{"formula": "hydrogen-terminated germanium (111) with one Ge-H bond per top-layer atom", "case": "etch step (*Ge)Ge(OH)3 + H2O(g) → *GeH + Ge(OH)4(g) (H2O breaking the last Ge-Ge back bond; once the site has reacted with 2 H2O), 1.25 nm² cell", "xc": "r2SCAN+rVV10", "remark": "may include the relief of strain in an etched pit", "length of the new germanium–hydrogen bond in the reaction product [Å]": 1.53}